Computed values

| formula | symmetry | case | method | remark | log10 of the equilibrium concentration of dissolved Br in atoms per host atom at 100 °C | log10 of the equilibrium concentration of dissolved Br in atoms per host atom at 400 °C | log10 of the equilibrium concentration of dissolved Br in atoms per host atom at 800 °C |
|---|---|---|---|---|---|---|---|
| TiAlN2 | I4_1/amd | Br at an interstitial site (Br(i)), Br takes a site of N and pushes that atom out, under 1 bar of Br2, if no compound forms | RPBE on rescaled r2SCAN geometries | not checked against measurements; the small cell strains the interstitial, raising its energy | -134.2 | -76.6 | -49.8 |
| Ru2Al3 | I4/mmm | interstitial Br, under 1 bar each of HBr and H2, if no compound forms | PBEsol on rescaled r2SCAN geometries | not checked against measurements; the small cell strains the interstitial, raising its energy | -90.5 | -52.8 | -35.3 |
| WN | Pm-3m | interstitial Br, Br takes a site of N and pushes that atom out, under 1 bar each of HBr and H2, if no compound forms | RPBE on rescaled r2SCAN geometries | not checked against measurements; the lowest interstitial has a host atom off its site, which may take a high barrier to reach; in the undisturbed crystal it would dissolve less, bind to vacancies much more strongly and perhaps move faster; the small cell strains the interstitial, raising its energy | -86.6 | -50.0 | -33.0 |
| RuSi | Pm-3m | Br at an interstitial site (Br(i)), under 1 bar of Br2, if no compound forms | DFT-r2SCAN | not checked against measurements; the small cell strains the interstitial, raising its energy | -152.2 | -86.3 | -55.5 |
| RhSi | Pnma | Br at an interstitial site (Br(i)), Br takes a site of Si and pushes that atom out, under 1 bar each of HBr and H2, if no compound forms | PBEsol on rescaled r2SCAN geometries | not checked against measurements; the lowest interstitial has a host atom off its site, which may take a high barrier to reach; the small cell strains the interstitial, raising its energy | -89.0 | -51.6 | -34.1 |